DFT results

At the r²SCAN level, an O atom (bonded to 3 Ga; 2.44 Å from the defect) at an O vacancy (charge 0; the missing O was bonded to 1 Ga and 3 Zn; nearest metals Zn at 1.2 Å, Ga at 1.4 Å, Zn at 3.0 Å, Zn at 3.2 Å and Ga at 3.2 Å) in amorphous 1:3:2 indium-gallium-zinc oxide (remark: such values missed their lab check; a learned potential made the glass; includes a lasting rearrangement of the glass) shows an electric quadrupole coupling constant C_Q of the O-17 nucleus of 4.65 MHz and an asymmetry parameter η of the electric field gradient tensor of 0.58.
At the rev-vdW-DF2 level, a single Fe adatom on monolayer MoTe2 (remark: the same calculation in r2SCAN+rVV10 missed its lab check on metal adatoms) shows an adsorption energy referenced to the isolated gas-phase atom (negative if bound) of -1.835 eV.
According to ωB97X-D3(BJ), the transition state of the gas-phase reaction Hf(CH3)2Cp2 + SiCl(OSiH3)3 → Hf(CH3)2CpCl + Si(OSiH3)3(cyclo[CHCHCHCHCH]) (singlet path, step 1 of 2; second reactant: a molecular model of a chloride; surface modeled: silica) has a r(Si–C) for the bond made in the reaction of 2.03 Å and a MBO(Si–C) for the bond formed during the reaction of 0.64.
According to PBEsol ΔSCF on r²SCAN+rVV10 geometries, an O atom (in C5HF6O2; bonded to C, and to Hf of the surface) of reacted hexafluoroacetylacetone (enol) (split into C5HF6O2 (on Hf and O) and H (on O)) on bare, unpassivated (001) surface of the monoclinic polymorph of HfO2 (coverage 0.95 per nm²) (remark: not checked against measurements; the surface is metastable, as it has a lower form; other products may be lower) has a core-level O 1s binding-energy shift relative to O bonded to C in gaseous Hhfac of -1.85 eV.